DFT results

Calculations on a Si atom (bonded to 3 O at 1.60 to 1.62 Å and 1 Si at 2.37 Å; 1.3 Å from the defect's centre; 4.1 Å into the amorphous SiO2 from the interface) at an O vacancy (charge 0; 3.1 Å into the amorphous SiO2 from the interface) in a stack of a-Al2O3/a-SiO2 stack with HSE (remark: one small model of the interface) yield a ground-state IAO charge of Si of 1.45 e. With HSE, we obtain for a Si atom (bonded to 3 O at 1.63 to 1.64 Å and 1 Si at 2.56 Å; 1.4 Å from the defect's centre; 4.1 Å into the amorphous SiO2 from the interface at the C face (000-1) of 4H-SiC) at an O vacancy (charge 0; 5.4 Å into the amorphous SiO2 from the interface at the C face (000-1) of 4H-SiC) in a stack of nitrided SiO2 on the polar faces of 4H-SiC (remark: one small model of the interface) a ground-state IAO charge of Si of 1.40 e. With HSE, we obtain for a Si atom (bonded to 1 H at 1.62 Å, 1 O at 1.62 Å and 2 Si at 2.32 to 2.33 Å; bonded to the added H; 1.1 Å into the Si from the interface) at interstitial H (charge +1; 0.6 Å into the Si from the interface) in a stack of SiO2 on (110) silicon (remark: one small model of the interface) a ground-state IAO charge of Si of 0.74 e. With HSE, we obtain for a Si atom (bonded to 1 H at 1.56 Å and 3 Si at 2.30 to 2.37 Å; bonded to the added H; 2.7 Å into the Si from the interface) at interstitial H (charge +1; 2.2 Å into the Si from the interface) in a stack of Si3N4 on (001) silicon (remark: one small model of the interface) a ground-state IAO charge of Si of 0.07 e.